Calculated properties

[DFT-r2SCAN] Au7Pd2In2 (space group C2/m): ΔH_f = -0.1 eV/atom
[AM05] trigonal Ga₄NP₂Sb (space group P3m1) (remark: doubtful: it includes the strain energy of another functional's geometry): ΔH_f = -0.1 eV/atom